First-principles data

formula  space group  system  method  non-dissociative H2O adsorption energy for structures optimised and evaluated with a machine-learning interatomic potential [eV]
AlIr2O6  P4_2/mnm  (1 1 0) slab  PET-MAD  -0.84
Nb3Co4B7  Cmcm  (1 1 3) slab  PET-MAD  -1.10
Ba3Nb4O12  Im-3m  (1 0 0) slab  PET-MAD  -0.88
ε1-Cu3Ge  Pmmn  (001) surface  PET-MAD  -0.34
TmIrO4  P2_1/c  (1 0 0) slab  PET-MAD  -1.01
Zr3GeO8  I-42m  (0 0 1) slab  PET-MAD  -1.21
orthorhombic YVO3  -  (1 2 1) slab  PET-MAD  -1.16
Mn3CoB4  Pm  (012) surface  PET-MAD  -1.09